## Ti4NbN5 [Immm]
vdW-DF2 results
DOS within ~0.2 eV of EF: 0.525 states/eV per atom

## BaNaP6 [Cm], +1.12% shear strain between [001] and [010]
DFT-r2SCAN results
DOS within ~0.2 eV of EF: 0.180 states/eV per atom
E_strained − E_unstrained: 0.113 meV/atom
shearing stress (τ): 0.125 GPa

## TaWCB [P-6m2]
DFT-PBE results
DOS within ~0.2 eV of EF: 0.430 states/eV per atom
average Fermi velocity: 5.877 10⁵ m/s

## Hg5Sn [R32]
DFT-r2SCAN results
remark: doubtful: it relaxed to a cell whose proportions differ from the given one's by over 8%
DOS within ~0.2 eV of EF: 0.324 states/eV per atom

## Nb2CN [R-3m], -0.75% biaxial strain in the (10-10) plane
DFT-PBEsol results
DOS within ~0.2 eV of EF: 0.315 states/eV per atom
average Fermi velocity: 7.294 10⁵ m/s
E_strained − E_unstrained: 2.403 meV/atom
average in-plane stress (σxx + σyy)/2 (tensile > 0): -4.548 GPa

## WTiO4 [Cmmm], +1% uniaxial strain along [001]
LAK results
DOS within ~0.2 eV of EF: 0.603 states/eV per atom

## WMo [Cmmm]
DFT-r2SCAN results
DOS within ~0.2 eV of EF: 0.473 states/eV per atom
relative energy E_rel vs. the CsCl-type polymorph: 0.65 meV/atom

## Co4HfNbSi4 [Cmmm], +2.4% biaxial strain in the (010) plane, other dimensions held
DFT-PBEsol results
DOS within ~0.2 eV of EF: 0.608 states/eV per atom

## InAl3Sb4 [Pmm2], on the lattice of GaAl3Sb4
DFT-PBEsol results
DOS within ~0.2 eV of EF: 0.620 states/eV per atom

## V2MnRu [P4/mmm]
DFT-PBEsol results
DOS within ~0.2 eV of EF: 0.801 states/eV per atom
average Fermi velocity: 3.021 10⁵ m/s

## TiSnSe4 [Cmmm]
DFT (LDA) results
DOS within ~0.2 eV of EF: 0.365 states/eV per atom

## Ba2FeNbO6 (barium ferroniobate) [P4/mmm]
LAK results
DOS within ~0.2 eV of EF: 0.093 states/eV per atom
spin polarization near EF: -32.04 %
maximum spin magnetic moment on a single atom: 4.091 Bohr magnetons

## LiGa3 [Pm-3m], on the lattice of LuGa3
WC results
DOS within ~0.2 eV of EF: 0.409 states/eV per atom

## Si2GeSn [P3m1], +2.4% biaxial strain in the (10-10) plane
DFT-PBEsol results
DOS within ~0.2 eV of EF: 0.050 states/eV per atom

## V3Pb [P63/mmc]
DFT (LDA) results
DOS within ~0.2 eV of EF: 1.413 states/eV per atom

## Ga2Al2N3As [Cm], +3% biaxial strain in the (010) plane, other dimensions held
DFT (LDA) results
DOS within ~0.2 eV of EF: 0.078 states/eV per atom
E_strained − E_unstrained: 22.26 meV/atom
average in-plane stress (σxx + σyy)/2 (tensile > 0): 8.618 GPa